{"compound": "TbMo₆Se₈", "space_group": "R3̄", "method": "r2SCAN", "ε″ (interband, 3 eV)": 13, "ε″ (interband, 5 eV)": 13}
{"compound": "Ca2Rh4AlSi3", "space_group": "P-4m2", "method": "r2SCAN", "ε″ (interband, 0.5 eV)": 88, "ε″ (interband, 0.75 eV)": 55, "ε″ (interband, 1 eV)": 38, "ε″ (interband, 1.25 eV)": 33, "ε″ (interband, 1.5 eV)": 20, "ε″ (interband, 2 eV)": 13}
{"compound": "La₂Zn₁₅Al₂", "space_group": "R3̄m", "method": "r2SCAN", "ε″ (interband, 3 eV)": 16, "ε″ (interband, 5 eV)": 5.9}
{"compound": "CaLaPd₈B₂", "space_group": "P6/mmm", "method": "r2SCAN", "ε″ (interband, 0.5 eV)": 80, "ε″ (interband, 0.75 eV)": 44, "ε″ (interband, 1 eV)": 27, "ε″ (interband, 1.25 eV)": 21, "ε″ (interband, 1.5 eV)": 20, "ε″ (interband, 2 eV)": 16}
{"compound": "PtCu₂Au", "space_group": "P4/mmm", "method": "r2SCAN", "ε″ (interband, 3 eV)": 9.9, "ε″ (interband, 5 eV)": 5.5}
{"compound": "MgHfCoPt", "space_group": "F4̄3m", "method": "r2SCAN", "ε″ (interband, 0.5 eV)": 58, "ε″ (interband, 0.75 eV)": 19, "ε″ (interband, 1 eV)": 14, "ε″ (interband, 1.25 eV)": 14, "ε″ (interband, 1.5 eV)": 19, "ε″ (interband, 2 eV)": 18}
{"compound": "HfTiZnIn", "space_group": "P4mm", "method": "r2SCAN", "ε″ (interband, 0.5 eV)": 52, "ε″ (interband, 0.75 eV)": 43, "ε″ (interband, 1 eV)": 34, "ε″ (interband, 1.25 eV)": 27, "ε″ (interband, 1.5 eV)": 22, "ε″ (interband, 2 eV)": 18}
{"compound": "CaIr2SiAs", "space_group": "P4/nmm", "method": "r2SCAN", "ε″ (interband, 3 eV)": 10, "ε″ (interband, 5 eV)": 6.8}